DFT results

| Compound | Space group | Method | Remark | Result | expt. |
|---|---|---|---|---|---|
| CaSbAsO6 | P-31c, no. 163 | HSE06 | - | high-frequency dielectric constant ε_∞ 3.25; refractive index 1.80; double refraction 0.179; electronic zero-frequency reflectivity R(0) 0.082; electronic polarizability 11.5 Å³ per formula unit | - |
| Ag5PO4Te | P4/nmm, no. 129 | r2SCAN | - | high-frequency dielectric constant ε_∞ 6.62; ionic dielectric constant 6.75; refractive index 2.57; double refraction 0.250; electronic zero-frequency reflectivity R(0) 0.194; electronic polarizability 28.1 Å³ per formula unit | - |
| Mo2MgBaO8 | P-3m1, no. 164 | r2SCAN | - | high-frequency dielectric constant ε_∞ 2.95; refractive index 1.72; double refraction 0.081; electronic zero-frequency reflectivity R(0) 0.070; electronic polarizability 19.0 Å³ per formula unit; frequency of the highest polar LO mode 964 cm^-1 | - |
| In(SeO3)F | P21/m | HSE06 | - | high-frequency dielectric constant ε_∞ 2.96; refractive index 1.72; double refraction 0.226; electronic zero-frequency reflectivity R(0) 0.070; electronic polarizability 8.50 Å³ per formula unit | - |
| SbS2 | C2/m | r2SCAN and r2SCAN+rVV10 | - | high-frequency dielectric constant ε_∞ 11.9; ionic dielectric constant 115; refractive index 3.46; double refraction 0.836; electronic zero-frequency reflectivity R(0) 0.304; electronic polarizability 13.1 Å³ per formula unit | - |
| NbEuNaKO5 | P4/nmm, no. 129 | HSE06 | - | high-frequency dielectric constant ε_∞ 3.32; refractive index 1.82; double refraction 0.064; electronic zero-frequency reflectivity R(0) 0.085; electronic polarizability 13.8 Å³ per formula unit | - |
| CaH2P4O12 | P21/c | r2SCAN | - | high-frequency dielectric constant ε_∞ 2.33; ionic dielectric constant 2.80; refractive index 1.53; double refraction 0.030; electronic zero-frequency reflectivity R(0) 0.043; electronic polarizability 17.9 Å³ per formula unit | - |
| MnNaCs2F6 | I4/mmm, no. 139 | HSE06 | - | high-frequency dielectric constant ε_∞ 2.30; refractive index 1.52; double refraction 0.034; electronic zero-frequency reflectivity R(0) 0.042; electronic polarizability 12.0 Å³ per formula unit | - |
| TaCoSr4O8 | Cmmm, no. 65 | r2SCAN+U | - | high-frequency dielectric constant ε_∞ 4.44; ionic dielectric constant 11.3; refractive index 2.11; double refraction 0.026; electronic zero-frequency reflectivity R(0) 0.127; electronic polarizability 24.0 Å³ per formula unit | - |
| AlLi5S4 | P21/m, no. 11 | HSE06 | - | high-frequency dielectric constant ε_∞ 3.96; refractive index 1.99; double refraction 0.042; electronic zero-frequency reflectivity R(0) 0.110; electronic polarizability 19.7 Å³ per formula unit | - |
| HfGa5La3O14 | P321, no. 150 | r2SCAN | - | high-frequency dielectric constant ε_∞ 3.83; refractive index 1.96; double refraction 0.023; electronic zero-frequency reflectivity R(0) 0.105; electronic polarizability 35.7 Å³ per formula unit; frequency of the highest polar LO mode 747 cm^-1 | - |
| AlAg7F12 | P-1, no. 2 | HSE06 | - | high-frequency dielectric constant ε_∞ 4.63; refractive index 2.15; double refraction 0.802; electronic zero-frequency reflectivity R(0) 0.133; electronic polarizability 35.5 Å³ per formula unit | - |
| KH4F5 | I41/a, no. 88 | HSE06 | - | high-frequency dielectric constant ε_∞ 1.65; refractive index 1.28; double refraction 0.005; electronic zero-frequency reflectivity R(0) 0.015; electronic polarizability 5.23 Å³ per formula unit | - |
| Zn3CaO4 | Cm, no. 8 | HSE06 | - | high-frequency dielectric constant ε_∞ 3.59; refractive index 1.90; double refraction 0.025; electronic zero-frequency reflectivity R(0) 0.096; electronic polarizability 11.6 Å³ per formula unit | - |
| Sr3GaRhO6 | R-3c | HSE06 | - | high-frequency dielectric constant ε_∞ 4.14; refractive index 2.04; double refraction 0.184; electronic zero-frequency reflectivity R(0) 0.116; electronic polarizability 17.8 Å³ per formula unit | - |
| LuGaO3 | P63/mmc | r2SCAN | - | high-frequency dielectric constant ε_∞ 3.95; ionic dielectric constant 16.3; refractive index 1.99; double refraction 0.019; electronic zero-frequency reflectivity R(0) 0.109; electronic polarizability 7.05 Å³ per formula unit | - |
| HfO2 | Pbcn, no. 60 | r2SCAN | - | high-frequency dielectric constant ε_∞ 4.38; ionic dielectric constant 17.2; refractive index 2.09; double refraction 0.072; electronic zero-frequency reflectivity R(0) 0.125; electronic polarizability 4.65 Å³ per formula unit | HfO2 (phase not stated): electronic permittivity 4 (from refractive index squared), refractive index 1.95 (infrared) |
| Rb2RuO4 | Pnma | r2SCAN and HSE06 | has imaginary modes | high-frequency dielectric constant ε_∞ 2.77; ionic dielectric constant 6.75; refractive index 1.67; double refraction 0.032; electronic zero-frequency reflectivity R(0) 0.062; electronic polarizability 12.3 Å³ per formula unit | - |
| K2P3 | Fddd, no. 70 | r2SCAN and r2SCAN+rVV10 | - | high-frequency dielectric constant ε_∞ 4.61; ionic dielectric constant 2.78; refractive index 2.15; double refraction 0.372; electronic zero-frequency reflectivity R(0) 0.133; electronic polarizability 18.3 Å³ per formula unit | - |
| TiFeSbO6 | P42nm, no. 102 | HSE06 | - | high-frequency dielectric constant ε_∞ 5.05; refractive index 2.25; double refraction 0.149; electronic zero-frequency reflectivity R(0) 0.148; electronic polarizability 13.4 Å³ per formula unit | - |
| BaH2SiP4O14 | P-1, no. 2 | r2SCAN | - | high-frequency dielectric constant ε_∞ 2.58; ionic dielectric constant 4.57; refractive index 1.61; double refraction 0.047; electronic zero-frequency reflectivity R(0) 0.054; electronic polarizability 21.2 Å³ per formula unit | - |
| K2Na2Gd4Nb2O13 | C2/c | HSE06 | - | high-frequency dielectric constant ε_∞ 3.38; refractive index 1.84; double refraction 0.036; electronic zero-frequency reflectivity R(0) 0.087; electronic polarizability 35.7 Å³ per formula unit | - |
| CuMoO4 | P-1 | r2SCAN and HSE06 | - | high-frequency dielectric constant ε_∞ 4.70; ionic dielectric constant 5.47; refractive index 2.17; double refraction 0.231; electronic zero-frequency reflectivity R(0) 0.136; electronic polarizability 9.52 Å³ per formula unit | - |
| Bi2Sr3Se6 | R-3m, no. 166 | r2SCAN and r2SCAN+rVV10 | - | high-frequency dielectric constant ε_∞ 8.28; ionic dielectric constant 20.2; refractive index 2.88; double refraction 0.504; electronic zero-frequency reflectivity R(0) 0.234; electronic polarizability 55.4 Å³ per formula unit | - |
| NiCu2F9 | C2, no. 5 | r2SCAN+U and PBEsol+U | - | high-frequency dielectric constant ε_∞ 6.52; ionic dielectric constant 3.91; refractive index 2.55; double refraction 0.036; electronic zero-frequency reflectivity R(0) 0.191; electronic polarizability 24.2 Å³ per formula unit | - |
| CrIn3F6 | R-3, no. 148 | HSE06 | - | high-frequency dielectric constant ε_∞ 5.11; refractive index 2.26; double refraction 0.276; electronic zero-frequency reflectivity R(0) 0.149; electronic polarizability 22.7 Å³ per formula unit | - |
| Ba5SeS4 | Immm, no. 71 | HSE06 | - | high-frequency dielectric constant ε_∞ 4.36; refractive index 2.09; double refraction 0.000; electronic zero-frequency reflectivity R(0) 0.124; electronic polarizability 42.0 Å³ per formula unit | - |
| CaRbSb | P4/nmm, no. 129 | HSE06 | - | high-frequency dielectric constant ε_∞ 5.42; refractive index 2.33; double refraction 0.150; electronic zero-frequency reflectivity R(0) 0.159; electronic polarizability 17.2 Å³ per formula unit | - |
| CrLa2SbO7 | Imma, no. 74 | HSE06 | - | high-frequency dielectric constant ε_∞ 4.24; refractive index 2.06; double refraction 0.046; electronic zero-frequency reflectivity R(0) 0.120; electronic polarizability 18.1 Å³ per formula unit | - |
| genthelvite (Be3Zn4Si3O12S) | - | HSE06 | - | high-frequency dielectric constant ε_∞ 2.96; refractive index 1.72; double refraction 0.000; electronic zero-frequency reflectivity R(0) 0.070; electronic polarizability 25.1 Å³ per formula unit | - |
| RhK2F6 | P-3m1, no. 164 | r2SCAN and HSE06 | - | high-frequency dielectric constant ε_∞ 2.35; ionic dielectric constant 4.02; refractive index 1.53; double refraction 0.030; electronic zero-frequency reflectivity R(0) 0.044; electronic polarizability 9.66 Å³ per formula unit | - |
| CrCoO4 | Cmcm, no. 63 | r2SCAN+U and HSE06 | - | high-frequency dielectric constant ε_∞ 4.60; ionic dielectric constant 3.79; refractive index 2.15; double refraction 0.206; electronic zero-frequency reflectivity R(0) 0.133; electronic polarizability 9.29 Å³ per formula unit | - |